{"compound": "K2HgPb", "space_group": "Cmcm, No. 63", "method": "DFT-HSE06", "calculated band gap E_g [eV]": 0.20}
{"compound": "Sc2Sb3Te3Br9", "space_group": "P31m, No. 157", "method": "DFT-HSE06", "calculated band gap E_g [eV]": 2.10}
{"compound": "CsMn2Be2As3", "space_group": "P4mm, No. 99", "method": "r2SCAN+rVV10", "calculated band gap E_g [eV]": 0.35}
{"compound": "Tl2Sn2S5", "space_group": "C2/c, No. 15", "expt.": "band gap = 1.17 eV", "method": "r2SCAN+rVV10", "calculated band gap E_g [eV]": 1.63}
{"compound": "RbBrF4", "space_group": "I4/mcm, No. 140", "method": "PBE0", "calculated band gap E_g [eV]": 6.12}
{"compound": "KYSe2", "space_group": "R-3m, No. 166", "method": "an optimally tuned hybrid with spin-orbit coupling", "calculated band gap E_g [eV]": 3.39}
{"compound": "CsZn3ScSe5", "space_group": "R3m", "method": "DFT-HSE06", "calculated band gap E_g [eV]": 2.35}
{"compound": "YAcPdSe2S", "space_group": "Cmcm, No. 63", "method": "DD-r2SCANH with spin-orbit coupling", "calculated band gap E_g [eV]": 1.32}
{"compound": "Y3PS3", "space_group": "R3c, No. 161", "method": "DFT-HSE06", "calculated band gap E_g [eV]": 1.57}
{"compound": "MgInGaTe4", "space_group": "I-4, No. 82", "method": "DFT-HSE06", "calculated band gap E_g [eV]": 2.27}
{"compound": "GeMo2Si3N8", "space_group": "Pm, No. 6", "method": "DFT-HSE06", "calculated band gap E_g [eV]": 2.01}
{"compound": "Ta4NbSi2B", "space_group": "Ima2", "method": "DFT-PBE", "calculated band gap E_g [eV]": 0.00}